| formula | symmetry | system | functional | remark | result |
|---|---|---|---|---|---|
| aluminium | Fm-3m | interstitial iodine atom, I takes a site of Al and pushes that atom out, under 1 bar each of HI and H2, if no compound forms | PBEsol on rescaled r2SCAN geometries | not checked against measurements; the small cell strains the interstitial, raising its energy | log10 of the iodine solubility (atoms per host atom) at 100 °C -76.0; log10 of the iodine solubility (atoms per host atom) at 400 °C -43.8; log10 of the iodine solubility (atoms per host atom) at 800 °C -28.8 |
| Mg_3 on single-layer MoTe2 | - | unreacted with the surface | r2SCAN+rVV10 | this method missed its lab check; the program warned about an electronic state | heaped or upright minus flat-lying energy difference 1.00 eV |
| HfZrO4 | Pc | Y on Zr's site next to interstitial H, net spin 1 μB at charge +1 and 0 μB at charge 0, in a metastable form at charge 0 | DD-r2SCAN | the same atoms are lower as another defect; such values missed their lab check | Eem^vert (e⁻ capture, initial q = +1) 4.07 eV |
| surface reaction cyclo[C(CH2)CHCHCHCH]* -> cyclo[C(CH2)CCHCHCH]* + H* on the (110) face of D0₂₃ ZrAl3, Al-terminated | - | - | optB88-vdW//rev-vdW-DF2 | not checked against measurements | reaction energy with each species adsorbed separately 0.30 eV |
| wurtzite AlN | P63mc | Ti on Al's site next to Zr on Al's site, charge 0, spin 1, about Cs symmetry, nucleus: N with 2 Al at 1.83 Å, 1 Zr at 2.03 Å and 1 Ti at 2.10 Å, 2.1 Å from the atom with the most spin | HSE06 | the ground state is unsure | ¹⁴N Fermi contact hyperfine constant -3.30 MHz; nitrogen-14 anisotropic hyperfine parameter (A∥ − a)/2 -1.27 MHz; CQ(¹⁴N) -1.05 MHz; EFG asymmetry parameter η 0.65; integrated spin magnetization in the atom's Voronoi volume 0.083 electrons; l = 0 projected spin population in the atom's PAW sphere -0.002 electrons |
| SiO2(101) (α-cristobalite, 4.9 single silanols/nm²) | - | band of the bend of OH bonded to Si (mixed with the Si-O stretch of OH bonded to Si; motion of the slab's own bonds; 2 modes per cell) at the reacting site before the step O-H* + SiMe3(OEt) → O-SiMe2(OEt)* + CH4, 1.6 nm² cell | r2SCAN+rVV10 | not checked against measurements | absolute IR intensity A per cell (E-field perpendicular to the surface) 1.9 km/mol |
| β-Si3N4(0001) with 6.0 NH2/nm² and 6.0 NH/nm² | - | gain peak (mostly the N-H stretch of hydrogen-bonded NH bonded to Mo and Si) in the infrared difference spectrum (after less before, reacting groups only, field normal to the surface, 20 cm-1 line width) of the step N-H* + Mo(NtBu)2(NMe2)2 → N-Mo(NtBu)2(NMe2)* + HNMe2, 1.5 nm² cell | r2SCAN+rVV10 | such values missed their lab check in r2SCAN+rVV10; the product may have lower forms | harmonic frequency 3341 cm^-1 |
| molybdenum | Im-3m | randomly distributed substitutional Ar on Mo sites, 6.0 per 100 lattice sites | PBEsol | - | rms displacement u_rms of atoms from their lattice sites 0.12 Å; largest principal strain against the perfect crystal at equal volume, in any cell, uncertain by up to 2 points 0.5 % |
| Ta(110) (clean surface) | - | ordered monolayer of the thiol C6H6S (R-SH → RS* + ½ H2, R = phenyl), 3.72 molecules per nm², 2 per cell | rev-vdW-DF2 | this kind of calculation missed its lab check; such tilts were far too large; a ring has leant over, and binds through its carbons; a packing with broken molecules is lower, so the layer may not last | average chain tilt angle with respect to the surface normal 51.5 ° |
| amorphous In-Ga-Zn-O (In:Ga:Zn = 3:1:2) | - | O atom (bonded to 2 In, 1 Ga and 1 Zn; 2.76 Å from the defect) at an O vacancy with one H 2.8 Å away (charge -1; as H on metal; the missing O was bonded to 1 In, 1 Ga and 2 Zn; the metals nearest to the vacant site are Ga at 1.5 Å, In at 1.8 Å, Zn at 2.7 Å, Zn at 2.9 Å and Zn at 3.0 Å) | r2SCAN | not checked against measurements; a learned potential made the glass; it may ionize in a larger cell; metals trap two of the electrons, and in HSE06 such forms are almost never as stable as charge +1; without the cell's charged background, about 0.2 eV higher per unit of positive charge; with the core hole its sign may differ | initial-state contribution to the O 1s binding energy shift from the average over O atoms in the defect-free film 0.35 eV; initial-state contribution to the O 1s binding energy shift, referenced to the same atom with no defect present 0.01 eV |
| bare W(110) | - | band of the symmetric W-F stretch of F bonded to two W (mixed with the W-F stretch of F bonded to Mo and W; one mode per cell) at the reacting site after the step MoF6 → MoF5* + F*, 1.1 nm² cell | r2SCAN+rVV10 | such values missed their lab check in r2SCAN+rVV10; the product may have lower forms | harmonic frequency 454 cm^-1 |
| amorphous In-Zn oxide (In:Zn = 1:2) | - | Zn atom (bonded to 4 O; 3.41 Å from the defect) at interstitial H (charge -1; as H on metal; nearest metals Zn at 1.7 Å, In at 2.0 Å, Zn at 2.7 Å, In at 2.8 Å and Zn at 2.9 Å) | r2SCAN | such values missed their lab check; a learned potential made the glass; usually not the lowest form at this charge; includes a lasting rearrangement of the glass | ⁶⁷Zn quadrupolar coupling constant C_Q -23.3 MHz; EFG asymmetry parameter η 0.69 |